Sn5SbTe4 (112) [I4/mmm, no. 139] | r²SCAN+rVV10 | surface energy σ 0.39 J m-2
Pb2SnO4 [P42/mbc], (110) surface | r2SCAN meta-GGA | surface energy σ 0.35 J m-2